Relaxed structures from a DFT study of a P vacancy near the interface of Al2O3 on In-terminated InP(001)

They can include metastable forms and reference structures, such as a clean host or a free molecule. Learned potentials proposed many of the starting structures, and made any amorphous part.

A periodic cell (Al58H2In56O98P47, net moment 1 μB), relaxed in HSE06:
261
Lattice="11.8136 0 0 0 11.8136 0 0.3338 0.4991 31.6408" pbc="T T T"
In 0.299 0.036 0.144
In 6.383 5.568 0.064
In 9.183 3.373 0.223
O 7.374 10.598 0.162
In 5.835 0.27 0.32
In 2.755 2.899 0.399
In 11.305 5.463 0.632
In 8.736 9.191 0.805
In 2.881 9.081 1.004
P 4.467 4.564 1.532
P 7.51 1.788 1.6
P 1.318 7.294 1.736
P 7.517 7.219 1.783
P 10.543 10.566 1.823
P 1.347 1.55 1.977
P 4.569 10.588 2.017
O 10.651 4.691 2.649
In 8.908 0.251 3.129
In 5.954 3.126 3.11
In 3.037 6.043 3.147
In 0.084 8.947 3.28
In 6.036 8.892 3.265
In 2.971 0.185 3.408
In 9.107 5.899 3.387
In 11.802 3.161 3.467
P 7.513 10.483 4.65
P 4.541 1.69 4.729
P 7.425 4.525 4.722
P 4.488 7.486 4.714
P 10.322 1.604 4.8
P 1.646 4.592 4.764
P 10.424 7.546 4.807
P 1.526 10.438 4.798
In 6.005 0.136 6.135
In 11.861 0.141 6.218
In 3.081 3.12 6.243
In 0.133 6.061 6.213
In 6 6.052 6.187
In 3.047 8.987 6.214
In 8.937 9.055 6.21
In 8.873 3.089 6.252
P 1.549 1.642 7.672
P 7.421 1.6 7.715
P 4.534 4.609 7.713
P 10.409 4.591 7.665
P 1.569 7.546 7.719
P 7.452 7.563 7.669
P 4.518 10.504 7.659
P 10.399 10.502 7.72
In 3.03 0.167 9.131
In 11.884 3.121 9.141
In 8.948 6.093 9.126
In 5.978 9.035 9.145
In 8.931 0.167 9.181
In 5.984 3.121 9.173
In 3.047 6.073 9.169
In 11.886 9.027 9.161
P 4.482 1.66 10.631
P 10.415 1.655 10.645
P 1.526 4.628 10.627
P 7.469 4.631 10.621
P 4.517 7.552 10.645
P 10.411 7.553 10.643
P 1.529 10.532 10.627
P 7.445 10.504 10.646
In 5.996 0.217 12.087
In 3.003 3.157 12.072
In 8.953 3.172 12.08
In 6.013 6.099 12.123
In 11.884 6.095 12.132
In 2.988 9.021 12.051
In 8.925 9.025 12.098
In 11.88 11.995 12.136
P 4.473 10.511 13.469
P 1.513 1.74 13.58
P 7.467 1.732 13.553
P 4.492 4.617 13.562
P 10.409 4.617 13.619
P 1.527 7.606 13.614
P 7.504 7.551 13.636
P 10.358 10.513 13.595
In 5.997 9.14 14.946
In 3.044 12.029 14.895
In 8.921 0.256 15.031
In 5.953 3.151 15.047
In 3.019 6.088 15.017
In 11.853 3.168 15.14
In 8.966 6.05 15.148
In 11.781 9.012 15.095
P 4.628 1.469 16.442
P 4.604 7.568 16.422
P 1.413 10.728 16.362
P 7.277 10.749 16.445
P 10.398 1.633 16.614
P 7.424 4.569 16.616
P 1.564 4.684 16.565
P 10.489 7.441 16.719
In 2.963 9.1 17.43
In 8.805 9.102 17.517
In 3.028 2.927 17.641
In 6.317 6.428 17.942
In 0.317 0.454 18.138
In 8.829 2.972 18.112
In 6.025 0.354 18.425
In 0.467 6.164 18.408
O 1.483 7.947 18.358
O 7.278 8.107 18.586
O 1.482 2.044 18.785
O 7.736 1.418 19.119
O 4.381 3.338 19.156
H 9.608 4.013 19.251
O 2.67 10.145 19.283
O 8.599 10.235 19.329
O 4.296 0.7 19.748
O 3.33 6.013 19.665
Al 1.29 9.012 19.725
O 5.609 10.269 19.793
O 0.653 4.623 19.894
Al 7.107 9.306 19.885
Al 4.539 4.842 19.993
O 6.018 5.838 19.952
O 11.403 9.369 19.978
O 11.49 11.811 20.054
Al 1.077 2.946 20.232
Al 10.065 10.663 20.292
Al 3.945 10.866 20.3
O 11.688 6.975 20.62
Al 4.331 2.258 20.728
Al 7.922 1.455 20.922
O 11.366 2.494 21.014
O 6.206 2.214 21.1
Al 3.032 6.839 21.126
O 2.23 8.364 21.092
O 2.54 2.971 21.239
O 9.48 0.471 21.299
Al 0.398 5.528 21.376
O 7.107 8.248 21.365
Al 6.137 6.736 21.513
Al 10.93 8.358 21.481
O 4.705 4.047 21.585
O 9.527 9.543 21.571
Al 11.325 0.803 21.733
O 8.49 3.094 21.666
O 3.124 10.702 21.969
Al 10.209 3.295 22.128
Al 6.646 3.707 22.088
O 2.058 5.69 22.128
O 4.484 6.958 22.128
O 7.267 12.012 22.122
O 4.23 1.215 22.325
O 10.883 4.928 22.392
O 1.165 0.95 22.532
O 6.887 5.471 22.524
Al 3.002 4.114 22.599
Al 8.42 8.584 22.637
Al 2.107 9.307 22.604
O 9.818 7.413 22.652
O 0.295 9.089 22.653
Al 5.911 1.131 22.768
Al 2.792 0.391 22.966
Al 8.902 11.574 22.985
O 10.79 11.496 23.16
O 10.889 2.396 23.486
O 6.469 2.724 23.541
Al 10.225 6.045 23.656
O 1.535 3.783 23.787
O 2.804 8.153 23.783
O 8.464 10.012 23.803
Al 0.932 2.097 23.933
O 4.063 4.824 23.86
Al 3.705 6.612 23.928
Al 11.715 10.26 23.933
O 7.538 7.728 24.022
O 8.78 1.132 24.174
Al 7.273 6.002 24.199
O 1.717 10.381 24.212
O 8.906 5.195 24.448
O 6.093 0.484 24.522
O 2.711 1.326 24.5
O 11.646 6.387 24.667
Al 7.273 1.786 24.767
Al 1.109 5.123 24.93
O 5.155 6.861 24.902
Al 10.211 1.743 25.14
Al 2.31 9.031 25.242
Al 8.144 8.996 25.224
O 11.989 1.502 25.409
Al 4.939 4.815 25.414
O 6.718 4.873 25.435
O 2.536 5.994 25.433
O 10.93 9.596 25.361
O 6.279 9.627 25.656
O 9.391 7.604 25.789
Al 8.44 4.166 25.948
Al 11.323 7.814 25.935
Al 3.603 1.578 26.009
Al 5.285 8.211 26.025
Al 5.962 11.347 25.988
O 4.503 3.166 26.121
O 10.147 3.398 26.063
O 7.749 2.53 26.228
O 3.654 8.862 26.344
O 1.192 8.38 26.403
O 9.685 0.525 26.526
O 0.95 4.376 26.538
O 4.49 11.997 26.675
O 8.554 9.795 26.816
Al 10.266 10.596 26.802
Al 0.692 1.087 26.995
O 4.409 5.515 27.093
Al 2.509 5.22 27.222
O 12.065 11.258 27.153
O 2.324 1.594 27.274
O 11.072 6.638 27.345
Al 9.321 6.654 27.264
O 6.467 7.568 27.252
Al 11.342 3.691 27.366
O 6.835 12.104 27.358
O 8.608 5.093 27.49
Al 8.346 1.256 27.629
Al 2.592 8.217 27.796
Al 4.732 3.792 27.868
Al 7.605 8.797 27.953
O 11.494 2.057 28.101
O 1.879 6.58 28.243
O 10.838 9.466 28.22
Al 5.488 6.417 28.342
O 3.015 3.922 28.394
Al 5.335 0.568 28.496
O 4.232 7.829 28.538
O 4.826 2.242 28.635
O 6.127 4.697 28.582
O 8.782 7.646 28.59
O 8.56 2.67 28.718
Al 0.418 10.434 28.672
Al 12.028 6.296 28.796
O 1.998 9.633 28.846
Al 3.028 2.016 28.894
Al 7.821 4.225 28.935
O 11.687 4.529 28.965
O 9.065 12.03 29.085
O 6.694 9.64 29.171
O 3.651 12.031 29.235
Al 10.549 1.174 29.42
Al 10.099 8.453 29.467
Al 5.301 8.632 29.73
O 11.772 11.699 29.826
O 6.378 12.133 29.923
O 5.996 7.039 30.024
O 11.314 7.319 30.01
Al 3.017 10.625 29.983
Al 7.839 10.992 30.03
O 1.91 2.273 30.238
Al 0.549 3.431 30.267
O 9.166 9.583 30.376
O 7.995 4.809 30.598
O 4.218 9.539 30.699
O 11.002 2.307 30.75
O 1.249 4.543 31.447
O 2.106 10.918 31.44
H 4.547 2.186 31.619

A periodic cell (Al58H2In56O98P47, charge -1), relaxed in HSE06:
261
Lattice="11.8136 0 0 0 11.8136 0 0.3338 0.4991 31.6408" pbc="T T T"
In 6.44 5.83 0.043
O 7.859 10.82 0.129
In 0.516 0.119 0.175
In 2.668 3.335 0.34
In 10.967 6.507 0.316
In 6.024 11.772 0.526
In 2.958 9.068 1.044
In 8.918 9.265 1.008
P 4.527 4.773 1.546
P 7.46 1.776 1.631
P 1.381 7.381 1.811
P 1.395 1.806 1.934
P 7.552 7.33 1.868
P 10.699 10.753 1.933
P 4.558 10.596 2.142
In 9.648 5.706 2.904
In 5.996 3.371 3.12
In 9.054 0.336 3.218
In 3.069 6.102 3.229
In 11.582 3.419 3.287
In 6.088 8.877 3.34
In 0.181 9.065 3.348
In 2.956 0.408 3.39
P 7.633 4.713 4.568
P 7.564 10.546 4.642
P 4.64 1.795 4.691
P 1.627 4.595 4.718
P 10.472 7.513 4.667
P 10.417 1.719 4.841
P 4.511 7.541 4.792
P 1.64 10.564 4.819
In 6.065 0.21 6.125
In 6.107 6.057 6.123
In 9.008 9.025 6.117
In 0.092 0.2 6.226
In 3.111 3.183 6.201
In 8.891 3.204 6.188
In 0.176 6.12 6.165
In 3.103 9.077 6.256
P 10.454 4.656 7.649
P 7.507 7.598 7.64
P 1.607 1.697 7.671
P 7.482 1.679 7.69
P 4.593 4.652 7.675
P 1.604 7.598 7.706
P 10.435 10.502 7.675
P 4.589 10.583 7.676
In 3.071 0.221 9.137
In 8.977 0.196 9.127
In 0.105 3.176 9.117
In 3.097 6.112 9.131
In 8.994 6.135 9.112
In 6.04 9.069 9.125
In 6.018 3.16 9.154
In 0.102 9.059 9.152
P 4.526 1.704 10.639
P 10.455 1.682 10.618
P 1.573 4.669 10.613
P 7.507 4.667 10.611
P 4.563 7.586 10.625
P 10.448 7.586 10.649
P 7.498 10.545 10.631
P 1.565 10.564 10.62
In 3.022 9.041 12.036
In 6.033 0.239 12.077
In 11.908 0.211 12.123
In 3.03 3.19 12.071
In 8.985 3.19 12.061
In 6.044 6.124 12.113
In 11.919 6.115 12.126
In 8.957 9.056 12.096
P 4.503 10.53 13.463
P 1.54 1.763 13.581
P 7.5 1.752 13.55
P 4.525 4.64 13.566
P 10.44 4.629 13.615
P 1.562 7.625 13.612
P 7.533 7.572 13.633
P 10.392 10.539 13.598
In 6.017 9.15 14.946
In 3.066 12.04 14.893
In 8.941 0.268 15.035
In 5.977 3.159 15.049
In 3.041 6.099 15.023
In 11.869 3.176 15.149
In 8.992 6.062 15.146
In 11.804 9.021 15.093
P 4.652 1.47 16.448
P 4.626 7.576 16.429
P 1.435 10.734 16.366
P 7.299 10.754 16.449
P 10.409 1.641 16.632
P 7.453 4.569 16.621
P 1.593 4.682 16.575
P 10.519 7.444 16.719
In 2.978 9.1 17.438
In 8.821 9.095 17.515
In 3.043 2.913 17.659
In 6.328 6.411 17.95
In 8.827 2.956 18.145
In 0.315 0.435 18.152
In 6.033 0.336 18.441
In 0.506 6.144 18.436
O 1.498 7.94 18.358
O 7.299 8.089 18.578
O 1.488 2.023 18.784
O 7.732 1.402 19.153
O 4.4 3.305 19.173
H 9.583 3.995 19.299
O 2.683 10.127 19.299
O 8.605 10.222 19.329
O 3.304 5.962 19.682
Al 1.303 8.993 19.734
O 4.312 0.671 19.773
O 5.621 10.243 19.792
O 0.642 4.581 19.905
Al 7.12 9.278 19.887
Al 4.537 4.811 20.012
O 6.006 5.821 19.952
O 11.415 9.347 19.984
O 11.48 11.794 20.07
Al 1.078 2.908 20.241
Al 10.066 10.642 20.306
Al 3.961 10.835 20.32
O 11.691 6.937 20.612
Al 4.343 2.223 20.76
Al 7.906 1.425 20.963
O 11.37 2.459 21.029
O 6.205 2.191 21.148
O 2.229 8.324 21.097
O 2.545 2.915 21.237
Al 3.016 6.789 21.15
O 9.469 0.443 21.33
Al 0.373 5.485 21.387
O 7.104 8.218 21.356
Al 6.134 6.706 21.524
Al 10.931 8.327 21.478
O 4.688 4.01 21.603
O 9.528 9.512 21.565
O 8.484 3.056 21.71
Al 11.322 0.776 21.771
O 3.137 10.653 21.983
Al 10.207 3.248 22.147
Al 6.649 3.668 22.147
O 2.035 5.635 22.138
O 4.475 6.89 22.13
O 7.253 11.98 22.167
O 4.236 1.169 22.367
O 10.852 4.887 22.398
O 6.851 5.436 22.547
O 1.18 0.895 22.552
Al 2.997 4.065 22.596
O 9.812 7.379 22.618
Al 8.421 8.558 22.643
Al 2.112 9.259 22.616
O 0.294 9.054 22.659
Al 5.907 1.079 22.855
Al 8.892 11.543 23.018
Al 2.803 12.136 23.002
O 10.786 11.461 23.186
O 10.898 2.324 23.486
O 6.462 2.676 23.605
Al 10.163 6.021 23.648
O 1.539 3.715 23.763
O 2.828 8.103 23.774
O 8.476 9.98 23.809
O 4.063 4.74 23.888
Al 0.949 2.034 23.952
Al 3.733 6.552 23.976
O 7.539 7.706 23.991
Al 11.712 10.216 23.953
O 8.758 1.112 24.206
Al 7.122 6.027 24.246
O 1.722 10.319 24.226
O 8.839 5.199 24.448
O 6.094 0.444 24.631
O 2.725 1.216 24.555
O 11.626 6.351 24.605
O 5.243 6.845 24.842
Al 7.258 1.746 24.858
Al 1.103 5.104 24.859
Al 10.209 1.667 25.147
Al 2.316 8.951 25.244
Al 8.09 8.969 25.241
O 11.99 1.414 25.409
Al 4.938 4.569 25.412
O 6.686 4.77 25.424
O 2.514 5.984 25.372
O 10.921 9.57 25.378
O 6.271 9.58 25.55
O 9.368 7.604 25.742
Al 8.428 4.163 25.906
Al 11.281 7.763 25.885
O 10.126 3.343 26.03
Al 5.312 8.184 26.024
Al 3.638 1.399 26.078
O 4.541 2.974 26.146
Al 6.031 11.244 26.106
O 7.763 2.526 26.311
O 0.976 4.282 26.437
O 1.155 8.325 26.384
O 3.638 8.735 26.36
O 9.652 0.495 26.555
O 8.487 9.772 26.814
Al 10.195 10.524 26.834
O 4.521 11.83 26.762
Al 0.723 0.961 26.976
O 4.367 5.346 27.003
Al 2.501 5.107 27.176
O 11.01 6.544 27.221
Al 9.254 6.69 27.239
O 6.428 7.486 27.236
O 12.013 11.171 27.22
O 2.343 1.441 27.311
Al 11.384 3.595 27.261
O 8.547 5.095 27.435
O 6.886 12.111 27.46
Al 8.348 1.327 27.663
Al 2.5 8.086 27.764
Al 4.689 3.654 27.909
O 11.499 1.975 28.011
O 1.789 6.443 28.141
Al 7.521 8.934 28.174
Al 5.413 6.382 28.276
O 10.727 9.434 28.305
O 2.965 3.8 28.38
O 5.931 9.741 28.538
O 4.802 2.084 28.641
O 5.998 4.696 28.638
O 8.697 7.549 28.606
O 4.038 7.558 28.57
Al 5.312 12.164 28.579
Al 11.948 6.154 28.651
Al 0.354 10.314 28.733
O 11.616 4.417 28.837
O 8.269 2.784 28.937
Al 7.711 4.451 28.886
O 1.941 9.512 28.871
Al 2.982 1.915 28.978
O 9.176 0.487 29.145
O 3.616 11.945 29.346
Al 10.8 1.116 29.407
Al 9.877 8.506 29.593
Al 5.088 8.599 29.551
O 8.358 9.655 29.606
O 11.184 7.091 29.845
O 6.048 7.153 29.923
O 11.827 11.606 29.908
Al 2.947 10.517 30.013
Al 8.001 11.278 30.023
O 1.598 2.08 30.114
O 6.398 12.071 30.069
Al 0.488 3.471 30.227
O 10.809 2.427 30.649
O 8.031 4.907 30.587
O 4.132 9.411 30.72
H 4.08 2.964 30.903
In 8.782 2.966 31.057
O 10.377 8.867 31.239
O 1.192 4.64 31.28
O 2.136 10.871 31.511

A periodic cell (Al58H2In56O98P47, charge -2, net moment 1 μB), relaxed in HSE06:
261
Lattice="11.8136 0 0 0 11.8136 0 0.3338 0.4991 31.6408" pbc="T T T"
In 6.46 5.768 0.027
In 0.478 0.19 0.098
In 9.292 3.525 0.186
In 11.041 6.162 0.19
O 7.868 10.784 0.154
In 2.738 3.301 0.351
In 6.137 0.135 0.483
In 2.896 9.084 1.031
In 8.922 9.214 1.015
P 7.563 1.925 1.641
P 4.531 4.781 1.592
P 1.269 7.374 1.787
P 1.355 1.835 1.935
P 7.543 7.287 1.921
P 10.657 10.778 1.911
P 4.58 10.635 2.039
In 5.984 3.289 3.127
In 8.978 0.384 3.18
In 3.013 6.123 3.189
In 2.947 0.386 3.343
In 11.531 3.472 3.298
In 9.389 5.752 3.257
In 6.052 8.926 3.333
In 0.1 9.088 3.323
P 4.563 1.799 4.717
P 1.568 4.649 4.731
P 7.487 4.661 4.722
P 7.524 10.581 4.662
P 10.369 1.746 4.836
P 4.454 7.577 4.774
P 10.427 7.608 4.781
P 1.592 10.576 4.798
In 6.009 0.229 6.128
In 0.065 0.237 6.204
In 3.044 3.205 6.199
In 6.009 6.122 6.177
In 0.139 6.163 6.205
In 3.054 9.107 6.246
In 8.947 9.111 6.186
In 8.865 3.185 6.254
P 1.56 1.721 7.69
P 7.425 1.679 7.73
P 4.52 4.673 7.702
P 10.417 4.681 7.681
P 1.574 7.636 7.737
P 7.455 7.638 7.679
P 4.539 10.601 7.693
P 10.411 10.571 7.71
In 3.031 0.245 9.146
In 11.882 3.197 9.139
In 8.948 6.163 9.129
In 8.938 0.229 9.168
In 5.97 3.189 9.166
In 3.048 6.14 9.161
In 5.988 9.103 9.153
In 11.876 9.098 9.166
P 1.533 4.69 10.64
P 7.466 4.689 10.628
P 1.531 10.592 10.642
P 4.488 1.724 10.656
P 10.421 1.713 10.651
P 4.523 7.608 10.653
P 10.412 7.614 10.662
P 7.46 10.566 10.66
In 11.875 0.234 12.143
In 5.998 0.265 12.095
In 2.998 3.211 12.086
In 8.95 3.22 12.081
In 6.01 6.147 12.13
In 11.881 6.142 12.141
In 2.985 9.066 12.054
In 8.925 9.077 12.113
P 4.475 10.549 13.477
P 1.513 1.783 13.597
P 7.473 1.773 13.566
P 4.495 4.659 13.58
P 10.41 4.652 13.633
P 1.531 7.644 13.627
P 7.507 7.588 13.649
P 10.363 10.557 13.615
In 3.041 0.246 14.905
In 8.918 0.292 15.05
In 3.012 6.117 15.036
In 5.993 9.169 14.956
In 5.951 3.179 15.059
In 11.777 9.037 15.108
In 11.847 3.198 15.163
In 8.966 6.082 15.164
P 4.639 1.481 16.448
P 4.61 7.588 16.434
P 1.416 10.746 16.374
P 7.282 10.765 16.457
P 10.398 1.656 16.64
P 7.431 4.582 16.629
P 1.57 4.701 16.588
P 10.501 7.457 16.732
In 2.961 9.11 17.439
In 8.808 9.109 17.523
In 3.031 2.928 17.654
In 6.31 6.426 17.959
In 0.301 0.442 18.164
In 8.819 2.974 18.151
In 6.03 0.341 18.445
O 1.486 7.947 18.358
In 0.488 6.155 18.464
O 7.286 8.101 18.581
O 1.486 2.026 18.775
O 7.749 1.394 19.132
O 4.399 3.307 19.158
H 9.578 4.034 19.283
O 2.683 10.123 19.302
O 8.612 10.219 19.338
O 4.301 0.664 19.746
O 3.314 5.963 19.678
Al 1.306 8.993 19.744
O 5.623 10.243 19.8
O 0.651 4.575 19.906
Al 7.124 9.281 19.905
Al 4.541 4.806 20.009
O 6.012 5.814 19.952
O 11.417 9.335 19.998
O 11.497 11.782 20.075
Al 1.082 2.901 20.24
Al 10.077 10.637 20.32
Al 3.963 10.831 20.323
O 11.686 6.918 20.608
Al 4.344 2.214 20.744
Al 7.918 1.404 20.947
O 11.367 2.449 20.999
O 6.21 2.168 21.105
O 2.229 8.308 21.097
O 2.553 2.909 21.229
Al 3.025 6.778 21.155
O 9.481 0.426 21.317
Al 0.377 5.47 21.395
O 7.109 8.206 21.359
Al 6.143 6.693 21.533
Al 10.932 8.312 21.488
O 4.699 3.99 21.589
O 9.524 9.499 21.57
O 8.49 3.037 21.685
Al 11.326 0.782 21.796
O 3.142 10.628 21.978
Al 10.21 3.231 22.134
Al 6.645 3.647 22.122
O 2.042 5.62 22.129
O 4.484 6.878 22.129
O 7.257 11.939 22.116
O 4.238 1.136 22.328
O 10.855 4.866 22.396
O 1.195 0.883 22.538
O 6.861 5.412 22.536
Al 3.001 4.053 22.599
O 9.818 7.356 22.615
Al 2.115 9.236 22.625
Al 8.425 8.534 22.655
O 0.299 9.022 22.67
Al 5.909 1.035 22.812
Al 8.904 11.496 22.995
Al 2.808 12.115 22.99
O 10.801 11.419 23.164
O 10.918 2.266 23.438
O 6.452 2.635 23.555
Al 10.17 6.001 23.657
O 1.544 3.7 23.758
O 2.834 8.081 23.778
O 8.481 9.951 23.816
O 4.083 4.724 23.875
Al 0.976 2.009 23.956
Al 3.747 6.535 23.994
O 7.548 7.676 23.989
Al 11.718 10.19 23.966
O 8.778 1.08 24.14
Al 7.147 5.992 24.243
O 1.732 10.303 24.219
O 8.849 5.168 24.439
O 2.734 1.213 24.528
O 6.11 0.394 24.565
O 11.647 6.33 24.59
Al 7.275 1.702 24.784
Al 1.112 5.078 24.875
O 5.251 6.833 24.854
Al 10.213 1.639 25.128
Al 2.33 8.94 25.249
Al 8.103 8.939 25.26
O 12 1.398 25.402
Al 4.956 4.542 25.407
O 6.696 4.741 25.406
O 2.54 5.943 25.37
O 10.929 9.545 25.389
O 6.289 9.547 25.552
O 9.379 7.571 25.733
Al 8.438 4.12 25.918
Al 11.291 7.744 25.878
O 10.154 3.325 25.983
Al 3.639 1.377 26.062
O 4.546 2.949 26.127
Al 5.332 8.157 26.054
Al 6.032 11.224 26.059
O 7.778 2.478 26.206
O 0.991 4.255 26.446
O 1.169 8.3 26.374
O 3.654 8.726 26.36
O 9.668 0.461 26.496
O 4.516 11.796 26.702
O 8.511 9.734 26.836
Al 10.204 10.513 26.866
Al 0.702 0.956 26.994
O 4.42 5.315 27.006
Al 2.551 5.066 27.171
O 11.026 6.507 27.19
Al 9.261 6.647 27.235
O 6.474 7.461 27.245
O 12.021 11.152 27.209
O 2.343 1.413 27.294
Al 11.366 3.582 27.262
O 8.563 5.063 27.435
O 6.889 12.078 27.401
Al 8.369 1.295 27.615
Al 2.528 8.075 27.766
Al 4.753 3.622 27.903
O 11.493 1.974 28.027
O 1.846 6.417 28.105
Al 7.561 8.904 28.21
Al 5.487 6.334 28.292
O 3.021 3.765 28.368
O 10.737 9.443 28.366
O 4.081 7.533 28.545
O 4.846 2.038 28.608
O 6.075 4.633 28.639
Al 12.006 6.136 28.589
O 8.748 7.521 28.609
O 5.963 9.714 28.562
Al 5.369 12.116 28.564
O 8.457 2.708 28.701
O 11.67 4.412 28.83
Al 0.354 10.35 28.753
Al 3.044 1.863 28.936
Al 7.805 4.273 28.936
O 1.941 9.515 28.861
O 9.188 12.175 29.074
O 3.664 11.897 29.303
Al 10.68 1.206 29.446
Al 9.911 8.444 29.628
Al 5.096 8.574 29.56
O 8.381 9.597 29.67
O 11.333 7.133 29.779
O 6.056 7.131 29.941
O 11.787 11.671 29.889
Al 2.957 10.505 30
Al 8.034 11.245 30.041
O 1.746 2.084 30.127
O 6.436 12.044 30.053
Al 0.603 3.45 30.184
O 8.037 4.904 30.592
O 10.988 2.428 30.723
O 4.099 9.364 30.719
H 4.238 2.902 31.033
O 1.306 4.662 31.219
O 10.245 8.529 31.361
O 2.113 10.904 31.476
